Simulation summary

TaMo₂C in P6₃/mmc, (112̄0) slab, film thickness 6.0 Å | HSE03 (remark: doubtful: the cells may differ in a second way, such as a distortion that only some of them made, so their differences needn't come from the stated change) | work function 3.7 eV
dititanium nitride in P3̄1m, (101̄1) slab, film thickness 12.9 Å | DFT-LDA | work function 2.9 eV
Ti₄RhAg in P4/mmm, (110) slab, film thickness 8.5 Å | HSE06 hybrid DFT | work function 4.0 eV
PrTiGe in P4/nmm, (100) slab, film thickness 4.0 Å | DFT (PBEsol) | work function 3.0 eV
TiMnPtAl in F-43m, (110) surface, 6.3 Å film | r2SCAN meta-GGA | work function 4.5 eV
IrNi₅ in Amm2, (010) slab, film thickness 7.6 Å | HSE06 hybrid DFT (remark: doubtful: the k-mesh, or the interpolation on it, may be too coarse) | work function 4.1 eV
Ta₃W₂Mo₂ in P1̄, (010) slab, film thickness 17.9 Å | r2SCAN+SOC (remark: doubtful: a label or description may not fit the structure that was computed) | work function 4.4 eV
Ni3Cu in P4/mmm, (110) surface, 3.5 Å film | r2SCAN meta-GGA | work function 4.9 eV
PtSeTe in P2₁/m, (010) slab, film thickness 5.9 Å | mBEEF | work function 5.4 eV
ScNiGe in Pnma, (010) slab, film thickness 8.1 Å | DFT-LDA | work function 4.0 eV
cubic barium disilicide, (001) slab, film thickness 11.7 Å | DFT-LDA | work function 3.2 eV
Ta₄MoCr in P4/mmm, (110) slab, film thickness 4.5 Å | HSE03 | work function 4.6 eV
CuGaAl in P4/nmm, (100) surface, 4.1 Å film | DFT-LDA | work function 4.7 eV
Sc2NiIn2Sn4 in Cmmm, (100) surface, 6.3 Å film | HSE06 hybrid DFT | work function 4.1 eV
Pt6Cu5Al in Cmmm, (010) surface, 17.6 Å film | MVS | work function 4.9 eV
Mg₄Ag₃Ge in R3̄m, (112̄0) slab, film thickness 7.0 Å | DFT (PBEsol) | work function 4.0 eV
LaFeCN in P4/nmm, (100) surface, 5.4 Å film | r2SCAN+rVV10 | work function 2.9 eV
Sc₃PdGa₂, (101) thin film, t_film ≈ 9 Å, surface ∥ parent {310}_cubic, outermost Ga → In | DFT (PBEsol) | work function 3.5 eV
HfPd₂Ag in P4/mmm, (110) slab, film thickness 9.6 Å | HSE12s | work function 4.3 eV
ScHfTi₂Sb₂ in I4mm, (100) slab, film thickness 3.9 Å | TM | work function 3.7 eV
La6CO5 in C2/m, (010) surface, 5.5 Å film | HSE06 hybrid DFT | work function 2.5 eV
YAl in Pm-3m, (110) surface, 5.0 Å film | HSEsol (remark: doubtful) | work function 3.2 eV
PtTe₅ in P2/m, (100) slab, film thickness 20.4 Å | r2SCAN meta-GGA | work function 5.0 eV
MgRh₄Ge₆ in I4̄2m, (001) slab, film thickness 4.5 Å | r2SCAN meta-GGA | work function 5.0 eV
ZrNiSi in Imm2, (100) surface, 7.8 Å film | HSE06 hybrid DFT | work function 4.2 eV
Au₆Ag₅Sn, (010) thin film, ~9 Å slab cut parallel to {11-20} of the hexagonal parent structure, with Cu occupying the outermost Ag sites | r2SCAN meta-GGA | work function 4.6 eV
FeZn in P4/mmm, (110) surface, 10.7 Å film | HSE06 hybrid DFT (remark: doubtful: the cells may be in different spin or electronic states, so their differences needn't come from the stated change) | work function 4.3 eV
SrAgCu, (112̄0) thin film, with a thickness of about 11 Å | DFT (PBEsol) | work function 3.2 eV
YRu₂GeSi, (100) thin film, ~8 Å thick, outermost Ru replaced by Ni | HSE06 hybrid DFT (remark: doubtful) | work function 4.0 eV
Ca₂AlSi in Amm2, (010) slab, film thickness 6.6 Å | HISS | work function 3.4 eV
RuCo₂Ni₂ in C2/m, (100) slab, film thickness 10.8 Å | HSE12s (remark: doubtful) | work function 4.3 eV
Pb₂SSe in I4₁/amd, (110) slab, film thickness 6.4 Å | r2SCAN meta-GGA | work function 4.4 eV